Formula, Case, Theory, Remark, Net Ru growth per cycle (100 °C) [atoms/nm²], Net Ru growth per cycle (200 °C) [atoms/nm²]
thermal ALD of ruthenium films on the Ru(0001) substrate by sequential exposures to [Ru(acac)3] and N₂H₄, "doses: 10 Pa for 2 s then 100 Pa for 10 s, with 5 s purges, acac: acetylacetonate", a mean-field microkinetic model on r²SCAN+rVV10//rev-vdW-DF2 (worse than guessing on published processes), "this model missed its lab check; the model has no sink for the precursor's carbon, so any that stays limits growth; no growth of Ru, with solid C favoured; that may be false, as this functional puts deposition too far uphill", 0.00, 0.00